According to DFT (r2SCAN), Sc3RhPdGa3Ge (space group P-6, No. 174) has a ⟨V_Bader⟩(Sc) of 11.3 Å³, a ⟨V_Bader⟩(Rh) of 21.6 Å³, a ⟨V_Bader⟩(Pd) of 24.3 Å³, a ⟨V_Bader⟩(Ga) of 17.0 Å³ and a ⟨V_Bader⟩(Ge) of 25.3 Å³. According to DFT (r2SCAN), Sc10Sn4N3 (scandium tin nitride) (space group I4/mmm, No. 139) has a ⟨V_Bader⟩(Sc) of 11.8 Å³, a ⟨V_Bader⟩(Sn) of 39.5 Å³ and a ⟨V_Bader⟩(N) of 14.5 Å³.